Simulation summary

DFT-PBEsol gives VNbO₄ (No. 51) a ΔEf of -2.5 eV/atom.
r2SCAN+D3(BJ) predicts that WAsI (No. 6) has a ΔEf of 0.2 eV/atom.
DFT-PBE gives HfZrC2 (P4/mmm) (remark: doubtful: it includes the strain energy of another functional's geometry) a ΔEf of -1.0 eV/atom.
AM05 gives ordered YHfZr₁.₅Ti₀.₅ (No. 42) a ΔEf of 0.1 eV/atom.
SCAN predicts that In2AlPAs2 (Imm2) (remark: doubtful: it includes the strain energy of another functional's geometry) has a ΔEf of -0.4 eV/atom.
PBE+D3 predicts that α-CdSO4 (Pmn21) has a ΔEf of -1.3 eV/atom. Experimentally, CdSO4 (Pmn21) has a formation enthalpy of -935 kJ/mol, or -1.62 eV/atom (298 K).
DFT-PBEsol gives PbCd₅SeS₄Te (No. 8) a ΔEf of -0.5 eV/atom.
revPBE gives BaNbSbO₆ (No. 149) a ΔEf of -2.2 eV/atom.
MACE-MPA-0 (machine-learned potential) predicts that BN (P-6m2) (remark: doubtful: it includes the strain energy of another functional's geometry) has a ΔEf of -1.3 eV/atom. In the lab, BN (c-BN (cubic)) shows a formation enthalpy of -266.8 kJ/mol (298 K, fluorine bomb calorimetry).
MACE-MPA-0+D3(BJ) (machine-learned potential) gives a 2D slab of ordered TiNCl₀.₅Br₀.₅ (No. 25) (1 layer) a ΔEf of -1.6 eV/atom.
PBE+D3(BJ) predicts that a 2D slab of TaPtAs₂Br₂ (No. 6) (1 layer) has a ΔEf of -0.2 eV/atom.
DFT (LDA) predicts that LiZrSiP (No. 129) has a ΔEf of -1.0 eV/atom.
DFT-PBE predicts that FeAg₃ (No. 221) (remark: not the ground state) has a ΔEf of 0.4 eV/atom.
DFT-PBEsol gives CoAgAl₂ (No. 99) a ΔEf of -0.1 eV/atom.
PBE+D3 gives ordered GaTe₀.₅Se₀.₅ (No. 187) a ΔEf of -0.5 eV/atom.
DFT (r2SCAN) gives B1 NaBr (remark: doubtful: it includes the strain energy of another functional's geometry) a ΔEf of -1.9 eV/atom. In the lab, it shows a formation enthalpy of -361 kJ/mol, or -1.87 eV/atom (cubic, 298 K).
DFT-PBE gives ZnAl2O4 spinel (Fd-3m) a ΔEf of -2.6 eV/atom. In experiments on it, the formation enthalpy is -2067 kJ/mol (cubic).
DFT (r2SCAN) gives RbAuI₃ (No. 12) a ΔEf of -0.9 eV/atom.
optB86b-vdW gives FePTe₃ (No. 12) (remark: doubtful: it includes the strain energy of another functional's geometry) a ΔEf of 0.0 eV/atom.
DFT (r2SCAN) gives ordered In₀.₅Al₀.₂₅Ga₀.₂₅Sb (No. 82) (remark: doubtful: it includes the strain energy of another functional's geometry) a ΔEf of -0.3 eV/atom.
DFT (LDA) predicts that Ag3Cr3Se2STe3 (Cm) has a ΔEf of -0.1 eV/atom.
PBE+D3 predicts that Sb₂Se₃ (No. 62) (remark: doubtful: it includes the strain energy of another functional's geometry) has a ΔEf of -0.2 eV/atom. As measured, it has a formation enthalpy of -30.5 kcal/mol (298 K, high-temperature calorimetry).
SevenNet-0 (machine-learned potential) predicts that MnSnCl₆ (No. 146) (remark: doubtful: it includes the strain energy of another functional's geometry) has a ΔEf of -1.1 eV/atom.
r2SCAN+rVV10 gives a 2D slab of tetragonal PbO (1 layer) (remark: doubtful: it includes the strain energy of another functional's geometry) a ΔEf of -1.3 eV/atom.